Calculated properties

Crystal, Space group, Case, Theory, Result
In2Te5(II), C2/c, "sheet, 1 layer", HSE12, electron affinity 3.76 eV
Zr2SbP, P63/mmc, "Sc substituting for Zr, 1 in 16", GGA-PBEsol, substitution energy -0.01 eV
tetragonal TaNb14Mo, "P4/mmm, #123", "neutral Nb vacancy (site 4 of 5), 32-site supercell, all Δμ = 0 relative to the elemental phases", PET-OMAD-S (machine-learned potential), defect formation enthalpy ΔHf 2.51 eV
ZrAu6Ag, C2/m, "neutral Au vacancy (next to 1 Ag, 8 Au and 3 Zr), 32-atom cell", r²SCAN, average outward displacement of the defect's nearest neighbors -0.057 Å; maximum host-atom displacement Δr_max 0.129 Å